With r2SCAN+rVV10, we obtain for Pb substituting for Ti in ilmenite-type ZnTiO3 (R-3) (1 in 8) a substitution energy E_sub of 7.78 eV.

With BEEF-vdW, we obtain for a (001)-oriented SrN surface (C2/m, No. 12) (19.9 Å thick layer) a WF of 2.21 eV.